Computed values

Calculations on a complex of a substitutional aluminum impurity at the hafnium site and a substitutional fluorine impurity at the oxygen site (AlHf–FO) in monoclinic HfO$_2$ in P2$_1$/c, #14 (charge +1, spin 1/2, on the O site with 3 Hf at a mean 2.08 Å, about C1 symmetry, nucleus: Al with 5 O at 1.84 to 2.00 Å, part of the defect, 2.91 Å from the atom with the most spin) with PBEsol on HSE06 geometries (remark: a lower, rearranged state exists; the isotropic part lacks core polarization) yield an isotropic ²⁷Al hyperfine coupling a of -2.65 MHz and an axial ²⁷Al hyperfine coupling b (A∥ = a + 2b) of 0.38 MHz.
Calculations on the gas-phase dissociative ionization e⁻ + SiMe2(NEt2) → SiMe2⁺ + NEt2 + 2 e⁻ with r2SCAN-D4//ωB97X-D3(BJ) (remark: not checked against measurements) yield a thermochemical threshold energy at 0 K of 10.41 eV.
With r2SCAN+rVV10, we obtain for a substrate-free Hf$_{0.5}$Zr$_{0.5}$O$_2$ film 4 cation layers thick, cut parallel to the (001) plane of the non-polar Pbcn crystal (Miller indices referred to a 5.0 × 5.7 × 5.2 Å cell, alternating Hf and Zr planes, clean surface) (remark: not checked against measurements) a spacing between cation layers 1 and 2 (counted from the surface, mean of both faces) of 2.552 Å and a spacing between cation layers 2 and 3 (counted from the surface, mean of both faces) of 2.665 Å.
With ωB97X-D3(BJ), we obtain for gaseous ZnClBr⁺ (doublet, cation of: bromochlorozinc) a Zn-Cl distance of 2.043 Å, a Zn-Br distance of 2.388 Å and a Br-Zn-Cl angle of 180 degrees.
Calculations on θ-TaN ((11$\bar{2}$0) surface orientation, [0001] transport direction, no grain boundaries, purely diffuse surface scattering) with r2SCAN + a Boltzmann size-effect model (remark: not checked against measurements; its bulk resistivity comes from a calculation that missed its lab check) yield a square-wire resistivity at 295 K (5 nm wide) of 868 μΩ cm, a square-wire resistivity at 295 K (10 nm wide) of 471 μΩ cm and a square-wire resistivity at 295 K (20 nm wide) of 268 μΩ cm.
Calculations on the reaction B$_2$Br$_4$(g) → BBr$_2$BBr(g) + Br(g) (parent molecule: diboron tetrabromide) with r2SCAN-D4//ωB97X-D3(BJ) (remark: not checked against measurements) yield a bond dissociation energy at 0 K of 3.80 eV.
Calculations on an In atom (neighbours O at 2.07, 2.11, 2.12, 2.16 and 2.19 Å; nearest metal Zn at 2.97 Å; 4.34 Å from the defect) at an O vacancy (charge +1; the missing O was bonded to 1 In, 1 Ga and 2 Zn; nearest metals Ga at 1.6 Å, In at 2.1 Å, Zn at 2.5 Å, Zn at 2.5 Å and Zn at 3.7 Å) in InGaZnO$_4$ (amorphous, quench rate = 3 K/ps) with r²SCAN (remark: not checked against measurements; a learned potential made the glass; this method's Ga and In couplings were 30 to 70% too small in two measured radicals; the isotropic part lacks core polarization; this form is never the stable one in HSE06) yield an isotropic ¹¹⁵In hyperfine coupling of 104 MHz, a principal ¹¹⁵In hyperfine value (smallest in size) of 101 MHz, a principal ¹¹⁵In hyperfine value (middle in size) of 102 MHz and a principal ¹¹⁵In hyperfine value (largest in size) of 110 MHz.
With GGA-PBEsol, we obtain for wurtzite-type GaN with yttrium substituted on 33.3% of the cation sites ((0001)-oriented film at +3% biaxial strain, single Ga$_{32}$Y$_{16}$N$_{48}$ special quasirandom structure, monodomain) (remark: not checked against measurements) an elastic constant C11 of 205 GPa, an elastic constant C12 of 103 GPa, an elastic constant C13 of 99 GPa, an elastic constant C33 of 183 GPa and an elastic constant C44 of 73 GPa.
With B3LYP-D4/C-PCM, we obtain for the transition state in the aqueous cleavage of the Ge-Ge bond of Ge(GeH3)(OH)2-GeH3 (a cluster model of germanium) by acid hydrolysis with H3O⁺ (3 further explicit waters, etchant at 1 mol/L, direct path with no adduct; at this point: Ge-O forms, Ge-Ge breaks and H transfer) a Ge-Ge distance (bond to the leaving group) of 3.340 Å, a magnitude of the imaginary frequency of 106 cm-1, a Ge-O distance (forming bond) of 1.943 Å and an angle between the forming bond and the bond to the leaving group of 71 degrees.
With vdW-DF2, we obtain for dicobalt hexacarbonyl tert-butylacetylene adsorbed on Mo(110), with half a layer of O in threefold hollows (2×1) (associative (non-dissociative) adsorption at 0.55 nm⁻²) (remark: not checked against measurements; at best metastable, as a reacted form is lower in r2SCAN+rVV10) an adsorption energy (negative if bound) of -0.19 eV.
Calculations on a surface O atom (bonded to H and Al, and to Si of the adsorbate; 0.1 Å below the adsorbate-free surface's top heavy atom) beside intact adsorbed SiMeCl3 on amorphous Al$_2$O$_3$ with a surface OH density of 7.2 nm⁻² (at a coverage of 0.90/nm²) with HSE06 ΔSCF on r2SCAN+rVV10 geometries (remark: its lab check passed, but had no case like this; one small patch, and a learned potential made the glass; the surface is metastable, as it has a lower form; at best metastable, as a reacted form is lower; a bond of the surface opens) yield a core-level O 1s binding energy (from the vacuum level of the adsorbate-free surface, calibrated to one measured line) of 538.51 eV and a core-level O 1s binding-energy shift (relative to the substrate's own line) of 2.52 eV.
Calculations on Co(CO)$_3$(NO)* → Co(CO)$_2$(NO)* + CO* on Co(0001) with RPBE//rev-vdW-DF2 (remark: it probably has a faster way to split; no saddle, as the path falls straight to the products) yield an energy of the proposed path's top relative to the gas-phase reactant of -0.04 eV.
Calculations on S on Si's site next to a vacancy of Si in diamond cubic Si in Fd-3m (net spin 1 μB at charge +1 and 0 μB at charge 0) with HSE (remark: the spin is unsure; other motions may carry the capture; such barriers missed their lab check, and real ones can be far lower) yield a Marcus capture barrier (electron capture at charge +1) of 0.07 eV.
Calculations on Al on Si's site next to interstitial H in β-Si3N4 in P63/m (charge -1, spin 1/2, about Cs symmetry, nucleus: Si with 4 N at 1.70 to 1.75 Å, 3.0 Å from the atom with the most spin, mean of 2 alike) with DD-PBE0 on HSE06 geometries (remark: this charge is never the stable one; the isotropic part lacks core polarization) yield an isotropic ²⁹Si hyperfine coupling a of 1.26 MHz and an axial ²⁹Si hyperfine coupling b (A∥ = a + 2b) of -0.63 MHz.
With ωB97M-V//ωB97X-D3(BJ), we obtain for the gas-phase dissociative ionization e⁻ + SiF3(acac) → SiF2(acac)⁺ + F + 2 e⁻ (acac: acetylacetonato) (remark: not checked against measurements) a thermochemical threshold energy at 0 K of 11.29 eV.
With rev-vdW-DF2, we obtain for Al(CH$_3$)$_3$Cl* → Al(CH$_3$)$_2$Cl* + CH$_3$* on Rh(211) (remark: this method puts whole depositions too far uphill; a pose with a barely broken bond is lower) a reaction energy (each species adsorbed separately) of -1.68 eV.
With harmonic transition-state theory on RPBE//rev-vdW-DF2, we obtain for *HCOO → *CO$_2$ + *H over Ru(0001) a log10 of the forward rate constant in s⁻¹ (200 °C) of 5.3, a log10 of the forward rate constant in s⁻¹ (300 °C) of 6.6, a log10 of the forward rate constant in s⁻¹ (400 °C) of 7.6 and a log10 of the backward rate constant in s⁻¹ (300 °C, per site at unit coverages) of 8.4.
Calculations on P21/c Hf$_{0.5}$Zr$_{0.5}$O$_2$ with 3.12% of the cations replaced by Ba, charge-balanced by O vacancies at 1.56% site concentration (polar-phase (111) in-plane lattice, ε$_∥$ = 0%, this phase in its lowest-energy epitaxial orientation, single quasirandom Zr$_{16}$Hf$_{15}$BaO$_{63}$ supercell) with r2SCAN+rVV10 (remark: the monoclinic phase is strongly distorted) yield a volume per cation site of 35.62 Å³ and a mean in-plane stress (positive if tensile) of 2.8 GPa.
Calculations on antisite disorder in NbSi2 in P6222 (long-range order parameter 0.50, where 1 is ordered and 0 random) with GGA-PBEsol (remark: the lattice partly rebuilt itself on relaxing; not fully relaxed) yield a density of states at the Fermi level of 0.41 states/(eV atom) and an energy above the perfect crystal of 0.379 eV/atom.
Calculations on the reaction Mo((CH3)3CN)2(N(CH3)2)* → Mo((CH3)3CN)(N(CH3)2)* + (CH3)3CN* on Si-terminated tetragonal MoSi2(112) with optB88-vdW//rev-vdW-DF2 (remark: this method puts whole depositions too far uphill) yield a reaction energy (each species adsorbed separately) of -0.88 eV.
Calculations on a substitutional ruthenium impurity at the nitrogen site (RuN) in HfN in Fm$\bar{3}$m, #225 (rich limits from the elemental reference phases or the onset of spontaneous vacancy formation, neglecting secondary compound phases) with r²SCAN (remark: not checked against measurements) yield a solution energy (Hf-rich, Ru from bulk Ru) of 4.06 eV and a solution energy (N-rich, Ru from bulk Ru) of 4.95 eV.
With ωB97M-V/C-PCM//B3LYP-D4, we obtain for the aqueous cleavage of the Zn-O bond of Zn(OH)(H2O)2-OIn(OH)2(H2O) (a cluster model of an oxide of In, Ga, Zn or Sn, such as IGZO or ITO) by acid hydrolysis with H3O⁺ (1 M etchant, +3 explicit H2O, hydrolytic cleavage) (remark: this method missed its lab check; the change with temperature is unreliable; the metal has fewer neighbors than in many solids, so may react far more easily than its film; the metal may hold too few waters; ωB97M-V's barriers on metals are below measured ones; forms with a further bridge, which can be much lower, were left out) a log10 of the Eyring rate per bond in s⁻¹ (80 °C, 1 mol/L of etchant) of 7.6 and a log10 of the Eyring rate per bond in s⁻¹ (160 °C, 1 mol/L of etchant) of 8.4.
With rev-vdW-DF2, we obtain for gaseous GaC8H18NO in the saturated vapor over solid Ga2(C6H12NO)2(Me)4 (C6H12NO has SMILES CC([O-])=NC(C)(C)C) (molecular crystal, space group P-1, hypothetical packing copied from the Al analogue) (remark: this method missed its lab check on differences between like compounds; melting and decomposition are ignored; this method overstates metal-organics' vapor pressures, on average over tenfold; a free molecule has an imaginary mode; this functional's sublimation energies depend on the pseudopotentials) a mole fraction (at the temperature where the vapor pressure is 1 Torr) of 1.
With r²SCAN, we obtain for a vacant scandium site (VSc) in AlSc in Pm$\bar{3}$m, #221 a relaxation volume (108-site supercell) of -10.5 Å³.
Calculations on Co migration by the interstitial mechanism in Ti2CN in I41/amd (an ordered alloy) with optB86b-vdW on r2SCAN geometries (remark: not checked against measurements) yield a migration barrier (along [100]) of 0.81 eV, a migration barrier (in all three dimensions) of 1.17 eV and a solution energy at the highest saddle (against bulk Co) of 6.11 eV.
With rev-vdW-DF2//r2SCAN+rVV10, we obtain for the reaction In* + 3 F* + CH3OH(g) → In vacancy + InF2(OCH3)(g) + HF(g) at a top In atom (originally bonded to 3 O and 3 F) on fluorinated bixbyite In$_2$O$_3$(111) with 3.4 F/nm² (lateral cell area of 1.78 nm²) (remark: r2SCAN+rVV10 missed its lab check on which materials etch) an overall reaction energy per atom removed of 5.77 eV.
With r2SCAN+rVV10//rev-vdW-DF2, we obtain for the reaction BHF* → BH* + F* on W(110) (remark: not checked against measurements) a reaction energy (each species adsorbed separately) of 0.08 eV.
With binary-encounter-Bethe (BEB) theory on Hartree-Fock orbitals with an ωB97M-V threshold, we obtain for gaseous CH2Cl2 (name: dichloromethane) (remark: not checked against measurements) a total electron-impact ionization cross section at 12 eV of 0.142 Å², a total electron-impact ionization cross section at 15 eV of 1.17 Å², a total electron-impact ionization cross section at 20 eV of 3.17 Å², a total electron-impact ionization cross section at 30 eV of 6.06 Å², a total electron-impact ionization cross section at 50 eV of 8.44 Å² and a total electron-impact ionization cross section at 70 eV of 8.90 Å².
With LC-ωPBE-D3(BJ)/SMD//B3LYP-D4, we obtain for the aqueous-phase Si-Si bond-breaking reaction of OH⁻ with Si(OSiH$_3$)$_3$-SiH$_3$ (a model compound for silicon underneath its native oxide layer) (with 3 extra explicit water molecules and 1 M etchant, via an associative route) (remark: this method missed its lab check; the change with temperature is unreliable) a log10 of the Eyring rate per bond in s⁻¹ (80 °C, 1 mol/L of etchant) of 3.9.
Calculations on an In atom (bonded to 4 O; 3.13 Å from the defect) at an O vacancy (charge +2; the missing O was bonded to 2 In and 1 Zn; nearest metals In at 2.2 Å, Zn at 2.4 Å, In at 2.4 Å, In at 3.1 Å and Zn at 3.2 Å) in amorphous In-Ga-Zn oxide (In:Ga:Zn = 2:1:1) with r²SCAN (remark: not checked against measurements; a learned potential made the glass; without the cell's charged background, about 0.2 eV higher per unit of positive charge; with the core hole its sign may differ) yield an initial-state In 1s binding-energy shift (relative to its element's mean in the defect-free film) of 0.28 eV and an initial-state In 1s binding-energy shift (relative to the same atom without the defect) of -0.04 eV.
Calculations on charge-compensated Y/Ti co-doped polar orthorhombic ZrO$_2$ (Pca2_1) with Y on 6.25% and Ti on 3.12% of cation sites and vacancies on 1.56% of O sites (fully relaxed, one Zr$_{29}$Y$_2$TiO$_{63}$ SQS, uniform shift-across (SA) switching path through Pbcm, O passing through the cation planes) with GGA-PBEsol (remark: not checked against measurements) yield a switching barrier of 125.4 meV per formula unit, an energy of the reversed state relative to the start, with the dopants left in place of 4.5 meV per formula unit and a spontaneous polarization (half the charge switched along c) of 67.0 μC/cm².
With PBEsol on r2SCAN geometries, we obtain for the coherent twin boundary on (111) in AlAs in F$\bar{4}$3m, #216 (rotational twin, out-of-plane strain of −3%, with the work done against the resulting stress, held constant, included) a step in an electron's potential energy across the fault (going towards the cation face) of 0.036 eV.